Calculated properties

Within rev-vdW-DF2, tetragonal BaPbO3 [I4/mcm] is found to have an ω_max(Γ) of the simulation cell of 599.8 cm-1.
Within HSE06, LuIn3GaN5 [No. 160] (remark: without LO-TO splitting) is found to have a maximum zone-center phonon frequency (no LO-TO splitting) of 685 cm-1.
Within r2SCAN, TiRh4Pt [No. 216] is found to have a lowest q = 0 optical phonon frequency ν_opt (minus sign if imaginary) of -134.8 cm-1.
Within SCAN, CaSc3 [No. 187] is found to have a calculated band gap of 0.00 eV.